Calculated properties

- rock-salt YAs (Fm-3m), neutral Y vacancy, 32-atom cell: LAK density of states within about 0.4 eV of the Fermi level 0.241 states/eV per atom
- Ca2Ge (I4/mmm), Na substituting for Ca, under +1.5% of biaxial strain in the (001) plane, 1 in 16: DFT (PBE) (remark: doubtful) net spin moment of the cell 1 μB